First-principles data

According to DFT (PBE), TiTaNbC$_{3}$ (I4mm) (uniaxially strained by +1% along [110]) has a density of states within about 0.2 eV of the Fermi energy of 0.335 states/eV per atom, a ΔE vs. the undeformed cell of 1.936 meV atom⁻¹ and an axial stress under uniaxial loading (tensile positive) of 5.852 GPa.
According to r²SCAN+SOC, L12 ScIn$_{3}$ has a density of states within about 0.2 eV of the Fermi energy of 0.467 states/eV per atom, an isotropic shear modulus μ (Hill approximation) of 25.04 GPa, an E$_{VRH}$ of 66.49 GPa, a C$_{11}$ of 102.1 GPa, a C$_{12}$ of 45.33 GPa and a C$_{44}$ of 23.03 GPa.